First-principles data

PBEsol at r²SCAN's lattice gives the Si self-interstitial (Si_{i}) in quartz (SiO2) (P3221, No. 154) (charge +2, C1 symmetry, local vibrational mode: the highest of 3 found about its light atoms, mostly of atoms other than the defect's Si, in a phonon gap) (remark: its lab check passed, but had no case like this; further local modes may be missing) a mode frequency (harmonic) of 995 cm^-1.